Computed values

Within r2SCAN+rVV10, K4La3BiS8 (R-3m) is found to have a magnitude of e²qQ/h at the Bi site of 45.5 MHz and a Bi NQR frequency ν_NQR (highest line) of 7.58 MHz.

Within DFT (r2SCAN), Sr2CaCu2 (P4/mbm) is found to have a free-carrier plasma frequency of 2.74 eV, an rms band velocity at the Fermi level of 3.68 ×10⁵ m/s, a figure of merit ρ0λ of 26.4 ×10⁻¹⁶ Ω m², a lowest Drude plasma frequency of 2.67 eV, a maximum plasma energy ħω_p of 2.77 eV and a figure of merit ρλ along the optimal transport axis of 24.8 ×10⁻¹⁶ Ω m².

Within r2SCAN+U, double perovskite Ca2CrSbO6 is found to have a stiffness matrix element C44 of 111 GPa, a stiffness matrix element C55 of 92.8 GPa, a stiffness matrix element C66 of 105 GPa, a stiffness matrix element C15 of 0.3 GPa, a stiffness matrix element C25 of -1.6 GPa and a stiffness matrix element C35 of 5.5 GPa.

Within DFT (r2SCAN), Y2Ru2Sn (Immm) is found to have a Ru–Ru nearest-neighbor distance of 2.39 Å, a Ru–Sn nearest-neighbor distance of 2.76 Å and an Y–Ru nearest-neighbor distance of 3.00 Å.

Within r2SCAN+rVV10, NaEuCl4 (P2/c) is found to have a local magnetic moment on Eu of 6.13 Bohr magnetons.

double perovskite Ba2MnWO6 was studied in GW (G0W0 from r2SCAN), where its theoretical minimum vertical gap between the valence and conduction bands equals 3.19 eV, its theoretical band gap including spin-orbit coupling equals 3.14 eV, its quasiparticle weight at the valence band maximum equals 0.72 and its quasiparticle renormalization factor Z at the CBM equals 0.78.

Within DFT (r2SCAN), Co2Zr3B2N3 (I4/mmm) is found to have a mean net atomic charge of Co from Bader analysis of -0.27 e, a mean net atomic charge of Zr from Bader analysis of 2.05 e, a mean net atomic charge of B from Bader analysis of 0.22 e and a mean net atomic charge of N from Bader analysis of -2.01 e.

Within r2SCAN+rVV10, AgPSe3F6 (C2/m) is found to have a stiffness matrix element C46 of 4.5 GPa.